Ba2RuAlO6 (Fm-3m, No. 225), strained +1.5% in shear between [110] and [001] by HSE12 (remark: not the ground state) → softest optical mode frequency at q = 0 (negative if unstable) 141.2 cm⁻¹
NaLuBi2O6 (R3, No. 146) by SevenNet-0 (machine-learned potential) → softest optical mode frequency at q = 0 (negative if unstable) 93.30 cm⁻¹
Ta3TiRh4 (I4/mmm, No. 139) by HSE12s → softest optical mode frequency at q = 0 (negative if unstable) 71.82 cm⁻¹
Mg2CdHgTe4 (P3m1, No. 156), -2% biaxial strain parallel to (0001) by PBEsol → softest optical mode frequency at q = 0 (negative if unstable) 20.27 cm⁻¹
ZrTiIr (Imma, No. 74) by PET-OMAD-S (machine-learned potential) → softest optical mode frequency at q = 0 (negative if unstable) 74.09 cm⁻¹
VAu4 (I4/mmm, No. 139) by PBEsol → softest optical mode frequency at q = 0 (negative if unstable) 46.91 cm⁻¹
Ba2OsBiO6 (R-3), at 3 GPa by r2SCAN (remark: not the ground state) → softest optical mode frequency at q = 0 (negative if unstable) 38.66 cm⁻¹
Ga2B4As3Sb3 (P3m1, No. 156), ε_biax = +2% in the (0001) plane, all other strains zero by r2SCAN → softest optical mode frequency at q = 0 (negative if unstable) 50.52 cm⁻¹